First-principles data

| Crystal | Space group | System | expt. | Theory | Calculated smallest direct gap [eV] |
|---|---|---|---|---|---|
| SnO<sub>2</sub> | Pnma | (001) face, 16.9 Å film | bulk SnO2 (rutile, P42/mnm): band gap = 3.5 eV | PBEsol+D3 | 1.726 |